1. cristobalite-like germanium diselenide (space group I-42d, #122), B(Se) center: r2SCAN+rVV10 with HSE06 band edges ZPL energy for hole capture by the -3 charge state 1.87 eV, relaxation energy for hole capture in charge state -3 0.27 eV, emission bandwidth at 300 K for hole capture by a center of charge -3 0.29 eV
2. Si2Cl6 on Si-terminated C54-TiSi2(111): detailed balance with unit sticking on rev-vdW-DF2 (remark: this method missed its lab check on binding energies) log₁₀ of the desorption rate coefficient in s⁻¹ at 200 °C 12.4, log₁₀ of the desorption rate coefficient in s⁻¹ at 300 °C 13.1, log₁₀ of the desorption rate coefficient in s⁻¹ at 400 °C 13.6
3. zinc-blende indium phosphide (space group F-43m, #216), O(P) center, charge 0, spin 1/2, about Td symmetry, nucleus: P with 4 In at 2.56 Å, 10.22 Å from the atom with the most spin, mean of 4 alike: HSE (remark: the isotropic part lacks core polarization) eigenvalue of A(³¹P) closest to zero 3.57 MHz, ³¹P principal hyperfine coupling constant (intermediate in magnitude) 3.57 MHz, strongest principal phosphorus-31 hyperfine coupling 3.79 MHz
4. wurtzite GaN (space group P63mc), Cl on N's site, charge +2: GGA-PBEsol Cl–Ga interatomic distance (3 closest Ga neighbours) 2.34 angstrom, harmonic chlorine–gallium stretch constant for the 3 closest gallium atoms 3.9 eV/Å², distance between Cl and its 4th closest Ga neighbour 2.39 angstrom, k_stretch(Cl–Ga) for the 4th nearest Ga 2.9 eV/Å²